Computed values

Within r²SCAN+SOC, monoclinic Sn(NH2)2F2 in #12 is found to have a spin-orbit-induced spin splitting in the valence band of 0.00 meV, an α (VB spin splitting) of 0.00 eV Å, a conduction-band spin splitting of 0.00 meV and a spin-splitting coefficient α_CB of 0.00 eV Å.

Within r²SCAN+SOC, monoclinic RbSO2F in #11 is found to have a spin-orbit-induced spin splitting in the valence band of 0.00 meV, an α (VB spin splitting) of 0.00 eV Å, a conduction-band spin splitting of 0.00 meV and a spin-splitting coefficient α_CB of 0.00 eV Å.

Within r²SCAN+SOC, tetragonal ordered TlBr0.5Cl0.5 in #123 is found to have a spin-orbit-induced spin splitting in the valence band of 0.00 meV, an α (VB spin splitting) of 0.00 eV Å, a conduction-band spin splitting of 0.00 meV and a spin-splitting coefficient α_CB of 0.00 eV Å.

Within r²SCAN+SOC, cubic perovskite CsSnBr3 is found to have a spin-orbit-induced spin splitting in the valence band of 0.00 meV, an α (VB spin splitting) of 0.00 eV Å, a conduction-band spin splitting of 0.00 meV and a spin-splitting coefficient α_CB of 0.00 eV Å.